At the r2SCAN with HSE06's shift level, Ge–Sb–Se glass (7 at.% Ge, 25 at.% Sb and 68 at.% Se) (remark: a learned potential made the glass) shows a n at 1550 nm of 3.032.